First-principles data

At the HSE06 level, a Tc substitutional on Ga in monoclinic InGaZnO4 [P2/m] (Ga and Zn ordered in rows, charge +2, spin 1, about Cs symmetry, nucleus: Zn with 4 O at 1.93 to 2.05 Å, 3.29 Å from the atom with the most spin, mean of 2 alike) (remark: the isotropic part lacks core polarization) shows an isotropic ⁶⁷Zn hyperfine coupling a of 3.69 MHz and an axial ⁶⁷Zn hyperfine coupling b (A∥ = a + 2b) of 0.24 MHz.
At the r²SCAN on HSE06 geometries level, Mg on Zn's site next to a vacancy of Zn in wurtzite ZnO [P63mc] (charge +1, spin 3/2, about Cs symmetry, nucleus: Zn with 4 O at 1.94 to 2.01 Å, 2.01 Å from the atom with the most spin, mean of 2 alike) (remark: the isotropic part lacks core polarization) shows an isotropic ⁶⁷Zn hyperfine coupling a of -7.43 MHz and an axial ⁶⁷Zn hyperfine coupling b (A∥ = a + 2b) of 0.93 MHz.